When Ag-site Li (13-fold site) in BaMg2Ag4Zn (space group R-3m) (sublattice concentration 1/16) is calculated with DFT-r2SCAN, the DOS near EF (about ±0.4 eV) is 0.422 states/eV per atom.
When a neutral Se-on-Mg antisite defect in MgSe2 (space group R-3m) (24-atom supercell) is calculated with mBJ (remark: doubtful: the cell's symmetry or starting geometry may have kept it from a lower structure), the calculated largest spacing between adjacent energy levels near the Fermi level is 0.441 eV and the calculated electronic gap between occupied and empty levels is 0.000 eV.